DFT results

With r2SCAN+rVV10, we obtain for Fm-3m InTe(111) on Pnma Sn2S3(001) a minimum atom–atom distance between film and substrate of 2.56 Å and an interface dipole (ID) of -0.60 eV.